Simulation summary

Within r2SCAN+rVV10, the reaction Si-O + H2O → Si-OH + H-O of one molecule with one Si-O bond in OSG (SiCOH) with one methyl group per Si atom (modeled as Si22C22O33H66) (scissile bond of 1.62 Å chosen to give a low-energy transition structure, attacked Si center bearing 3 O and 1 C, departing O 2-fold coordinated by Si with a bond angle of 152°) (remark: this method missed its lab check on reaction energies; the glass is a bond-switching model) is found to have a Gibbs free energy of reaction at 25 °C with each gas at 1 bar of 0.52 eV, a Gibbs free energy of reaction at 400 °C with each gas at 1 bar of 1.14 eV and a Gibbs free energy of reaction at 900 °C with each gas at 1 bar of 1.94 eV.